First-principles data

crystal  symmetry  system  theory  remark  result
zinc-blende GaAs  F-43m  Cr on Ga's site, charge -1, spin 2, about Cs symmetry, nucleus: As with 3 Ga at 2.41 to 2.43 Å and 1 Cr at 2.51 Å, 2.51 Å from the atom with the most spin  hybrid DFT (HSE06)  -  eQV_zz/h at the ⁷⁵As nucleus -98.9 MHz; quadrupolar asymmetry parameter ηQ 0.05; site spin magnetisation (Voronoi-cell integration) -0.010 electrons; s-projected spin magnetization within the atom's PAW sphere -0.004 electrons; PAW-sphere p spin population of the atom -0.035 electrons; d-projected spin magnetization within the atom's PAW sphere 0.007 electrons
Si(100)-(2×1) with one OH and one H coadsorbed on each dimer in a non-alternating arrangement along the row  -  Si atom (in Cl4Si2; bonded to Cl and Si, and to 2 O of the surface) of the adsorbed product of the step O-H* + O-Si(SiCl3)Cl2* → (O)2Si(SiCl3)Cl* + HCl (earlier: Si2Cl6 binds at O-H and loses Cl as HCl; SiCl3 = trichlorosilyl), adsorbed at an areal density of 0.85/nm²  r²SCAN ΔSCF on r²SCAN+rVV10 geometries  not checked against measurements; the surface is metastable, as it has a lower form; the product may have lower forms  Si 2p3/2 XPS chemical shift referenced to the Si atom bonded to Si and 3 Cl in the free Si2Cl6 molecule -2.36 eV; Si 2p3/2 BE shift due to initial-state effects (ref. Si bound to 3 Cl and Si in Si2Cl6 vapour) -1.23 eV; core-hole screening contribution to the Si 2p3/2 binding energy shift with respect to Si bound to 3 Cl and another Si in gaseous Si2Cl6 -1.13 eV
4H-SiC  -  O–Si complex (O_i–Si_C), 4H polytype, charge +1, spin 1/2, on the quasi-cubic site of C, about C1 symmetry, nucleus: C with 4 Si at 1.89 to 1.91 Å, 2.88 Å from the atom with the most spin  r²SCAN on HSE06 geometries  this charge is never the stable one  site spin magnetisation (Voronoi-cell integration) 0.150 electrons
aqueous conversion of [Ce(C6H6NO6)(H2O)5] (distorted capped square antiprismatic, doublet, ligand bound by 1 amine N and 3 carboxyl O) to [Ce(C6H6NO6)(H2O)2] (trigonal prismatic, doublet, ligand bound by 1 amine N and 3 carboxyl O)  -  balanced by liquid water; ligand, in any protonation state: nitrilotriacetate  ωB97M-V/SMD//B3LYP-D4 with no outer waters  not checked against measurements  ΔG⦵ at 25 °C 10.3 kJ mol⁻¹
cyclo[CH2CH2CH2CH2CH2CH]_ads → cyclo[CH2CH2CH2CH2CHCH]_ads + H_ads at the iridium (100) surface  -  -  r²SCAN+rVV10//rev-vdW-DF2  the same calculation in rev-vdW-DF2 missed its lab check  forward activation barrier from the adsorbed reactant 0.30 eV
hexagonal Zr  P6_3/mmc, No. 194  C diffusing interstitially, direction of minimum diffusion coefficient: [001]  r²SCAN + harmonic transition-state theory  this method missed its lab check on diffusivities  log10 of the diffusion coefficient in m²/s at 100 °C -38.1; log10 of the diffusion coefficient in m²/s at 400 °C -23.7; log10 of the diffusion coefficient in m²/s at 800 °C -17.0; diffusion Ea (local Arrhenius slope, 400 °C) 2.40 eV; log₁₀[D₀/(m² s⁻¹)] at 400 °C -5.8
reaction MoH(NH3)Cp2* → Mo(NH3)Cp2* + H* on Mo/N-terminated β-Mo2N(001)  -  -  harmonic transition-state theory on rev-vdW-DF2  this method missed its lab check on barriers; an adsorbate's ring lies on the surface, and has nearly left its metal  lg(k_fwd/s⁻¹) at 200 °C 11.6; lg(k_fwd/s⁻¹) at 300 °C 11.9; lg(k_fwd/s⁻¹) at 400 °C 12.1; log10 of the reverse reaction rate per site in s⁻¹ at unit coverages and 300 °C 10.9
pristine AlN(10-10)  -  C atom (in C8H24N4Ta; bonded to 3 H and N; C-N 1.48 Å; one of 6 alike) of reacted Ta(NMe2)5 (split into C8H24N4Ta (on Al and N) and C2H6N (on Al)), adsorbed at an areal density of 0.59/nm²  HSE06 ΔSCF on r²SCAN+rVV10 geometries  its lab check passed, but had no case like this; other products may be lower  binding energy Eb of the carbon 1s level with respect to the vacuum level of the surface without adsorbates (calibrated to one measured line) 291.23 eV
a-In–Ga–Zn–O with cation ratio In:Ga:Zn = 5:1:6  -  O atom (neighbours Zn at 1.96 Å (which has 4 O), Zn at 1.98 Å (4 O), Zn at 2.03 Å (5 O), In at 2.14 Å (5 O)), pristine, quenched model 7, 1 eV broadening, energies calibrated against the measured ZnO peak  LAK with a full core hole on r²SCAN geometries  such values missed their lab check; a learned potential made the glass  O K-edge onset energy (σ = 0.25 Mb) 532.11 eV; centroid energy of the O K-edge absorption spectrum between 528 and 548 eV 538.65 eV; X-ray absorption peak energy Ep (O K edge, 1st of 2 peaks) 534.1 eV; energy position of oxygen K-edge XANES peak 2 of 2 546.7 eV
cubic ordered Mg0.125Zn0.875Se  F-43m, No. 216  interstitial Ti atom (Ti_i), atomically ordered alloy  DD-RSH-CAM  a lower state may be missing; this method missed its lab check on levels  300 K emission peak width (FWHM) for capture of a VBM hole by the +1 charge state 0.30 eV
β-Si3N4(0001) with 6.0 Si-H and 6.0 NH per nm²  -  surface N atom (bonded to 2 H and 2 Si; donating an H bond to Br; 0.1 Å below the adsorbate-free surface's top heavy atom) beside reacted HBr (split into Br (with no bond to the surface) and H (on N)), adsorbed at an areal density of 0.67/nm²  r²SCAN+rVV10  other products may be lower  minimum N–H bond length 1.03 Å; longest N–H bond 1.08 Å; minimum N–Si bond length 1.83 Å; longest N–Si bond 1.84 Å; H-to-acceptor separation in the H bond donated to bromine 2.13 Å
a-In–Ga–Zn–O with cation ratio In:Ga:Zn = 3:2:1  -  O atom (bonded to 2 In and 1 Ga; 2.86 Å from the defect) at an O vacancy holding one H (charge +1; as H on metal; the missing O was bonded to 1 In, 1 Ga and 1 Zn; nearest metals Ga at 1.8 Å, Zn at 1.9 Å, In at 2.3 Å, Ga at 3.2 Å and Ga at 3.5 Å)  DFT (r2SCAN)  not checked against measurements; a learned potential made the glass; without the cell's charged background, about 0.2 eV higher per unit of positive charge; with the core hole its sign may differ  initial-state O 1s core-level shift (CLS) from the mean O binding energy in the defect-free film 0.04 eV; O 1s binding energy shift in the initial-state approximation, relative to the same atom without the defect 0.08 eV
clean monoclinic ZrO2(-111) slab  -  N atom (bonded to 2 C and Si, and to Zr of the surface; one of 2 alike) of intact adsorbed SiH(NMe2)3, adsorbed at an areal density of 0.75/nm²  PBEsol ΔSCF on r²SCAN+rVV10 geometries  its lab check passed, but had no case like this  binding energy Eb of the nitrogen 1s level with respect to the vacuum level of the surface without adsorbates (calibrated to one measured line) 403.12 eV
tetragonal RuO2  P4_2/mnm, No. 136  interstitial Cl atom (Cl_i), Cl pushes one O aside and takes its lattice position, Cl2 atmosphere at 1 bar, barring compound formation  r²SCAN+rVV10 on rescaled r²SCAN geometries  not checked against measurements; run without spin, though r2SCAN would give the crystal moments  log10 of the equilibrium concentration of dissolved Cl in atoms per host atom at 100 °C -72.9; log10 of the equilibrium concentration of dissolved Cl in atoms per host atom at 400 °C -42.5; log10 of the equilibrium concentration of dissolved Cl in atoms per host atom at 800 °C -28.4
metathesis reaction ZrHF3 + SiH4 → ZrH2F2 + SiH3F in the gas phase  -  -  ωB97X-D3(BJ)  -  ΔS_rxn at 298 K and 1 bar 14.6 J/(mol K); ZPE correction to ΔH_rxn -0.5 kJ mol⁻¹
Ho-substituted m-phase Hf0.5Zr0.5O2 (P21/c) with a Ho cation fraction of 18.8% and a compensating O-vacancy fraction of 4.69%  -  zero stress, one Hf13Zr13Ho6O61 special quasirandom structure (SQS)  DFT (LDA)  not checked against measurements; the polar phase is strongly distorted; a more distorted form of the stress-free polar phase is lower  relative energy with respect to the ferroelectric Pca2_1 phase -4.9 meV per formula unit
V_Ga near the interface of SiO2 on polar Al0.25Ga0.75N surfaces  -  1.2 Å into the Al0.25Ga0.75N from interface 2 (N-face (000-1) Al0.25Ga0.75N against SiO2), site bonded to 4 N  TASK  one site in one model; shallow levels aren't counted; the defect moves or rebonds away from this site; includes a wider rearrangement of the stack  stable charge state q at EF = EV (Al0.25Ga0.75N) 3 e; stable charge q at the Al0.25Ga0.75N conduction-band edge Fermi level position -3 e
the reaction Rh(EtCp)(chd)* + O* → Rh(cyclo[C(CHCH3)CHCHCHCH])(chd)* + OH* on Rh(111) precovered with 7.6 O per nm²  -  1.57 nm² cell, chd: 1,3-cyclohexadiene  optB88-vdW//rev-vdW-DF2  the same calculation in rev-vdW-DF2 missed its lab check on clean surfaces' barriers; the layer has a lower arrangement that the search missed; the layer rearranges into a lower form than its reference; the search may have missed a lower arrangement of the layer; it binds differently on the clean surface; the clean surface's cell may differ in width  change in transition-state energy from the clean surface, with both energies relative to the gas 0.72 eV
gaseous NbCl5(NHMe2)  -  name: pentachloro(dimethylamine)niobium  binary-encounter-Bethe (BEB) theory on Hartree-Fock orbitals with an ωB97M-V threshold  not checked against measurements  total ionisation cross section σ_ion for 100 eV electrons 25.3 Å²; total ionisation cross section σ_ion for 200 eV electrons 20.0 Å²; total ionisation cross section σ_ion for 500 eV electrons 11.7 Å²; total ionisation cross section σ_ion for 1000 eV electrons 7.05 Å²
interstitial H near the interface of SiO2 on the polar faces of GaN  -  depth 1.8 Å in amorphous SiO2 from interface 1 (Ga-polar (0001) GaN/a-SiO2), q = +1: bonded to 1 O, q = -1: bonded to 1 Si  hybrid DFT (HSE06)  one site in one model; a metastable level; includes a wider rearrangement of the stack; the H stays a proton, with its electrons on the stack's own atoms; this method missed its lab check  defect transition level (0/-1) above EV of GaN 1.66 eV; trap level (0/-1) below EC of GaN 1.55 eV; defect level (0/-1) above EV of a-SiO2 2.70 eV; (0/-1) charge transition level below the CBM of amorphous SiO2 4.77 eV
alpha-Al2O3  R-3c, No. 167  interstitial Ta atom (Ta_i), total spin moment of 2 μB in the -1 charge state and 1 μB in the -2 charge state, with a metastable structure in the -1 charge state  DFT (r2SCAN)  one charge is never the lowest (negative U); such barriers missed their lab check, and real ones can be far lower  classical barrier for electron capture at charge state -1 (configuration-coordinate diagram) 0.12 eV; activation barrier for capture of an electron at charge -1, Marcus model 0.11 eV
CrF3(01-12) at its fivefold site  -  top Cr atom (originally bonded to 5 F) carrying 1 hfac (the surface has 1 F fewer), 1.27 nm² cell  r²SCAN+rVV10  -  Bader atomic charge of Cr 2.06 e; net Bader charge of all ligands -0.58 e; distance the Cr atom is displaced outwards 0.09 Å; shortest chromium–surface bond length 1.89 Å; number of surface bonds retained by the Cr atom 5
zircon-type HfSiO4  -  P–B complex (PSi–BSi), charge +1, spin 1/2, about Cs symmetry, nucleus: O with 1 B at 1.46 Å and 2 Hf at 2.15 to 2.20 Å, 2.5 Å from the atom with the most spin, mean of 2 alike  hybrid DFT (HSE06)  -  PAW-sphere p spin population of the atom 0.038 electrons
rhombohedral ZnInGaO4  R3m, No. 160  interstitial Si atom (Si_i), orientationally averaged, ordered configuration, +4 charge state, without scattering by free carriers  r²SCAN + T-matrix and Boltzmann transport  this method missed its lab check on dopants that give free carriers; the defect's scattering is probably a little low; the real, disordered material conducts heat much less well; rough, as an atom is too loosely held to be harmonic; its structure depends on the supercell's size  defect density required to reduce the lattice thermal conductivity by 10% at 300 K 3.5e+18 cm⁻³; defect density required to reduce the lattice thermal conductivity by 50% at 300 K 6.1e+19 cm⁻³
2H-WSe2  P6_3/mmc, No. 194  vacancy–O complex (VW–OSe), 2H structure with measured lattice constants, Cs-symmetric defect in charge state -3  DFT (PBEsol)  -  average distance between the defect O atom and 2 neighboring W atoms 1.949 Å
baddeleyite-type HfO2  -  Zr–Y complex (ZrHf–YHf), charge +1, spin 1, about C1 symmetry, nucleus: O with 3 Hf at 2.08 to 2.36 Å and 1 O at 2.27 Å, 2.67 Å from the atom with the most spin  PBEsol on HSE06 geometries  -  ¹⁷O hyperfine coupling (Axx + Ayy + Azz)/3 -21.5 MHz; ¹⁷O anisotropic hfi parameter (A∥ − a)/2 -25.5 MHz; ¹⁷O CQ -5.16 MHz; site spin magnetisation (Voronoi-cell integration) 0.470 electrons
SiH2(NEt2)2 adsorbed on a free monolayer of h-BN  -  coverage 0.74 × 10¹⁴ cm⁻², molecular state  r²SCAN+rVV10  not checked against measurements  ΔE_ads (negative means binding) -0.62 eV
bond scission of adsorbed CH3NH2 that gives CH3NH* and H* on platinum (111)  -  -  RPBE//rev-vdW-DF2  not checked against measurements  surface reaction energy ΔE, each adsorbate in its own cell 0.74 eV
Ge(111) with H termination away from the reaction site  -  reaction Br* + H* → HBr(g) (recombinative desorption) at two neighbouring top atoms (Ge-Br and Sn-H), slab model with a 1.25 nm² lateral cell  HSE06-D3(BJ)//r²SCAN+rVV10  r2SCAN+rVV10 missed its lab check on barriers; no saddle was found  activation energy barrier (Ea) 2.25 eV
α-cristobalite SiO2(101) with 4.9 single silanols per nm²  -  band of the O-H stretch of OH bonded to Hf and Si (one mode per cell) at the reacting site after the step O-H* + Hf(OEt)4 → O-Hf(OEt)3* + EtOH, 1.6 nm² cell  r²SCAN+rVV10  not checked against measurements; the product may have lower forms  out-of-plane IR intensity per cell 24 km/mol
interstitial O near the interface of SiO2 on 4H-SiC(11-20)  -  7.4 Å into the 4H-SiC from interface 2, bonded to 1 C + 1 Si at charge 0, bonded to 4 Si at charge -2, Fermi level at the VBM of 4H-SiC, against O2 molecules  DFT (r2SCAN)  one site in one model; not checked against measurements  defect formation energy E_f for q = 0 0.96 eV; defect formation energy E_f for q = -1 3.98 eV; defect formation energy E_f for q = -2 5.25 eV
zb-AlN:Li,Ta with Li on 16.7% and Ta on 16.7% of cation sites  -  zero stress, one Al32Li8Ta8N48 special quasirandom structure (SQS)  DFT (r2SCAN)  the same calculation in HSE06 missed its lab check  calculated band gap (counting any defect levels) 1.0 eV